[r²SCAN] thallium strontium gallium fluoride (TlSrGaF6) in P312, trigonal: hole mass (in the ab plane) = 1.7 m_e, hole mass (along c) = 1.4 m_e